{"formula": "W2Re3Ta2", "sg": "Cm", "xc": "PET-OMAD-S (machine-learned potential)", "Voigt–Reuss–Hill shear modulus [GPa]": 109.1, "E_Hill [GPa]": 290.9, "highest zone-center phonon frequency of the computed cell [cm-1]": 200.4, "ΔH_mix relative to Ta2W5 (C2/m) and Ta2Re5 (C2/m) [meV atom⁻¹]": -54.69, "Poisson's ratio (Hill)": 0.333, "longitudinal sound velocity vl (polycrystalline) [km/s]": 4.733}
{"formula": "Ni2CoB", "sg": "P1", "xc": "PET-OMat-S (machine-learned potential)", "Voigt–Reuss–Hill shear modulus [GPa]": 72.55, "E_Hill [GPa]": 197.4, "highest zone-center phonon frequency of the computed cell [cm-1]": 519.0, "Poisson's ratio (Hill)": 0.361, "longitudinal sound velocity vl (polycrystalline) [km/s]": 6.297, "polycrystalline shear wave velocity [km/s]": 2.939}
{"formula": "Ba4O3", "sg": "P-43m", "xc": "PBEsol", "Voigt–Reuss–Hill shear modulus [GPa]": 10.39, "E_Hill [GPa]": 28.35, "C11 [GPa]": 43.99, "C12 [GPa]": 30.38, "C44 [GPa]": 13.79, "Poisson's ratio (Hill)": 0.365}
{"formula": "Mn7As2P2", "sg": "Amm2", "xc": "PET-OMat-S (machine-learned potential)", "Voigt–Reuss–Hill shear modulus [GPa]": 59.85, "E_Hill [GPa]": 155.2, "highest zone-center phonon frequency of the computed cell [cm-1]": 428.0, "ΔH_mix relative to Mn7P4 (P-6m2) and Mn7As4 (P-6m2) [meV atom⁻¹]": 35.92, "Poisson's ratio (Hill)": 0.297, "longitudinal sound velocity vl (polycrystalline) [km/s]": 5.461}
{"formula": "AuCuAg6La8", "sg": "I4/mmm", "xc": "PET-OMat-S (machine-learned potential)", "Voigt–Reuss–Hill shear modulus [GPa]": 18.80, "E_Hill [GPa]": 50.28, "highest zone-center phonon frequency of the computed cell [cm-1]": 98.83, "ΔH_mix relative to La4Ag3Cu (P4/mmm) and La4Ag3Au (P4/mmm) [meV atom⁻¹]": 0.112, "Poisson's ratio (Hill)": 0.337, "longitudinal sound velocity vl (polycrystalline) [km/s]": 3.174}
{"formula": "FeMn2B2", "sg": "P4/mbm", "xc": "MACE-MPA-0 (machine-learned potential)", "Voigt–Reuss–Hill shear modulus [GPa]": 174.6, "E_Hill [GPa]": 413.9, "C11 [GPa]": 447.2, "C12 [GPa]": 116.5, "C13 [GPa]": 143.5, "C33 [GPa]": 297.4}
{"formula": "Na2ZnSnS4", "sg": "I-42m", "xc": "PET-MAD-S 1.6 (machine-learned potential)", "Voigt–Reuss–Hill shear modulus [GPa]": 9.10, "E_Hill [GPa]": 25.43, "C11 [GPa]": 48.81, "C12 [GPa]": 42.88, "C13 [GPa]": 29.58, "C33 [GPa]": 68.40}
{"formula": "BaYPd2Ga2", "sg": "P-3m1", "xc": "PET-MAD-S 1.6 (machine-learned potential)", "Voigt–Reuss–Hill shear modulus [GPa]": 21.30, "E_Hill [GPa]": 57.44, "C11 [GPa]": 108.6, "C12 [GPa]": 54.97, "C13 [GPa]": 48.50, "C33 [GPa]": 68.21}